Calculated properties

Task: estimate the LAK on r²SCAN geometries result for an O atom (bonded to 1 In, 1 Ga and 1 Zn; 3.03 Å from the defect) at interstitial H (charge -1; as H on metal; nearest metals Ga at 1.7 Å, Ga at 1.9 Å, Ga at 2.8 Å, Ga at 2.9 Å and In at 3.3 Å) in a-In–Ga–Zn–O with cation ratio In:Ga:Zn = 3:2:1 (remark: such values missed their lab check; a learned potential made the glass; usually not the lowest form at this charge).
Answer: nuclear quadrupole coupling constant C_Q of ¹⁷O 4.97 MHz

Q: What does r²SCAN give for an O atom (bonded to 4 In; 3.54 Å from the defect) at an O vacancy (charge +2; the missing O was bonded to 4 In; nearest metals In at 2.3 Å, In at 2.7 Å, In at 2.7 Å, In at 2.9 Å and In at 3.5 Å) in amorphous In-Zn oxide (In:Zn = 5:1) (remark: such values missed their lab check; a learned potential made the glass; includes a lasting rearrangement of the glass)?
A: The nuclear quadrupole coupling constant C_Q of ¹⁷O is -1.53 MHz and the EFG asymmetry parameter η is 0.56.

Q: What does LAK on r²SCAN geometries give for an O atom (bonded to 1 In and 2 Ga; 2.64 Å from the defect) at interstitial H (charge +1; as a hydroxyl; nearest metals Zn at 2.3 Å, Ga at 2.5 Å, Ga at 2.6 Å, In at 2.6 Å and In at 2.9 Å) in amorphous In-Ga-Zn oxide (In:Ga:Zn = 2:1:3) (remark: such values missed their lab check; a learned potential made the glass)?
A: The nuclear quadrupole coupling constant C_Q of ¹⁷O is 4.07 MHz.

Task: estimate the HSE06 on r²SCAN geometries result for an O atom (bonded to 1 In and 3 Ga; 2.91 Å from the defect) at an O vacancy holding one H (charge +1; as H on metal; the missing O was bonded to 3 In and 1 Ga; nearest metals Ga at 1.9 Å, In at 2.1 Å, In at 2.3 Å, In at 2.7 Å and In at 3.6 Å) in amorphous In-Ga oxide (In:Ga = 1:2) (remark: such values missed their lab check; a learned potential made the glass; the sign means little, as η is near 1).
Answer: nuclear quadrupole coupling constant C_Q of ¹⁷O -4.27 MHz

Q: What does LAK on r²SCAN geometries give for an O atom (bonded to 3 Ga; 3.63 Å from the defect) at an O vacancy holding one H (charge +1; as H on metal; the missing O was bonded to 3 Ga; nearest metals Ga at 1.8 Å, Ga at 2.1 Å, Ga at 2.9 Å, Ga at 3.1 Å and Ga at 3.7 Å) in amorphous ternary oxide containing gallium and zinc in a mole ratio of 5 to 1 (remark: such values missed their lab check; a learned potential made the glass; includes a lasting rearrangement of the glass)?
A: The nuclear quadrupole coupling constant C_Q of ¹⁷O is 4.67 MHz.

Task: estimate the r²SCAN result for an O atom (bonded to 2 In and 2 Zn; 3.35 Å from the defect) at an O vacancy holding one H (charge -1; as H on metal; the missing O was bonded to 2 In and 2 Zn; nearest metals In at 1.7 Å, In at 2.0 Å, Zn at 2.3 Å, Zn at 2.9 Å and Ga at 3.6 Å) in a-In–Ga–Zn–O with cation ratio In:Ga:Zn = 5:1:3 (remark: such values missed their lab check; a learned potential made the glass; it may ionize in a larger cell; metals trap two of the electrons, and in HSE06 such forms are almost never as stable as charge +1).
Answer: nuclear quadrupole coupling constant C_Q of ¹⁷O -1.00 MHz and EFG asymmetry parameter η 0.24

Task: estimate the LAK on r²SCAN geometries result for an O atom (bonded to 1 In and 2 Ga; 2.63 Å from the defect) at interstitial H (charge -1; as a hydroxyl; nearest metals Ga at 2.3 Å, Ga at 2.3 Å, Ga at 2.7 Å, In at 2.8 Å and In at 2.9 Å) in a-In–Ga–Zn–O with cation ratio In:Ga:Zn = 2:3:1 (remark: such values missed their lab check; a learned potential made the glass; metals trap two of the electrons, and in HSE06 such forms are almost never as stable as charge +1).
Answer: nuclear quadrupole coupling constant C_Q of ¹⁷O 5.33 MHz

Q: What does LAK on r²SCAN geometries give for an O atom (bonded to 1 In and 3 Ga; 3.19 Å from the defect) at an O vacancy (charge 0; the missing O was bonded to 3 Ga; nearest metals Ga at 1.5 Å, Ga at 2.0 Å, Ga at 2.1 Å, In at 3.5 Å and Ga at 3.7 Å) in amorphous ternary oxide containing indium and gallium in a mole ratio of 1 to 5 (remark: such values missed their lab check; a learned potential made the glass)?
A: The nuclear quadrupole coupling constant C_Q of ¹⁷O is -2.26 MHz.

Q: What does HSE06 on r²SCAN geometries give for an O atom (of a hydroxyl; neighbours Ga at 1.88 Å (which has 4 O), Ga at 1.89 Å (4 O); H at 0.998 Å; 1.0 Å from the defect) at an O vacancy holding two H (charge +2; as one H on metal and a hydroxyl; the missing O was bonded to 2 Ga and 2 Zn; nearest metals Ga at 1.9 Å, Zn at 1.9 Å, Ga at 2.4 Å, Zn at 2.5 Å and Zn at 3.3 Å) in amorphous ternary oxide containing gallium and zinc in a mole ratio of 2 to 1 (remark: such values missed their lab check; a learned potential made the glass)?
A: The nuclear quadrupole coupling constant C_Q of ¹⁷O is 6.28 MHz and the EFG asymmetry parameter η is 0.73.

Task: estimate the HSE06 on r²SCAN geometries result for an O atom (bonded to 3 In and 1 Ga; 3.50 Å from the defect) at interstitial H (charge -1; as a hydroxyl; nearest metals Zn at 2.6 Å, In at 2.7 Å, Ga at 2.8 Å, In at 2.9 Å and In at 2.9 Å) in a-In–Ga–Zn–O with cation ratio In:Ga:Zn = 5:1:6 (remark: such values missed their lab check; a learned potential made the glass; it may ionize in a larger cell; metals trap two of the electrons, and in HSE06 such forms are almost never as stable as charge +1).
Answer: nuclear quadrupole coupling constant C_Q of ¹⁷O 3.72 MHz

Task: estimate the HSE06 on r²SCAN geometries result for an O atom (bonded to 4 Zn; 3.81 Å from the defect) at interstitial H (charge +1; as a hydroxyl; nearest metals Zn at 2.4 Å, Zn at 2.5 Å, Zn at 2.5 Å, Zn at 2.6 Å and In at 2.7 Å) in amorphous ternary oxide containing indium and zinc in a mole ratio of 1 to 5 (remark: such values missed their lab check; a learned potential made the glass).
Answer: nuclear quadrupole coupling constant C_Q of ¹⁷O 2.88 MHz

Task: estimate the r²SCAN result for an O atom (bonded to 3 Ga; to 4 Ga without the defect; 3.60 Å from the defect) at interstitial H (charge -1; as a hydroxyl; nearest metals Ga at 2.5 Å, Zn at 2.5 Å, Ga at 2.5 Å, Ga at 2.5 Å and Ga at 2.7 Å) in a-In–Ga–Zn–O with cation ratio In:Ga:Zn = 1:4:1 (remark: such values missed their lab check; a learned potential made the glass; metals trap two of the electrons, and in HSE06 such forms are almost never as stable as charge +1; includes a lasting rearrangement of the glass; the sign means little, as η is near 1).
Answer: nuclear quadrupole coupling constant C_Q of ¹⁷O -4.42 MHz and EFG asymmetry parameter η 0.94